Simulation summary

We ran EV93 on Zr substituting for Hf (site 2 of 3) in Hf3S4Te2 in P3m1 (1 in 12) and found that its mean density of states in a window of roughly ±0.4 eV centred on EF is 0.210 states/eV per atom.
When C substituting for N in CaLa2SnN in P2/m (1 in 6) is calculated with LDA, the mean density of states in a window of roughly ±0.4 eV centred on EF is 0.455 states/eV per atom.
When Sr2CoO2Br2 in I4/mmm is calculated with LDA, the mean density of states in a window of roughly ±0.4 eV centred on EF is 0.600 states/eV per atom, the spin polarization near the Fermi level is -84.98 % and the largest on-site spin moment is 2.076 μ_B.
We ran GAM on HfTa2Nb3N6 in P-6m2 and found that its mean density of states in a window of roughly ±0.4 eV centred on EF is 0.235 states/eV per atom.